Computed values

BaSrGa2 in Amm2 by a calculation of the electrons' pair interaction (RPA screening on LDA's bands, with Morel-Anderson retardation) -> Coulomb pseudopotential μ* for a phonon energy of 25 meV 0.19
K2NiTe2 in Immm by r2SCAN+rVV10 -> average volume per atom 30.5 Å³/atom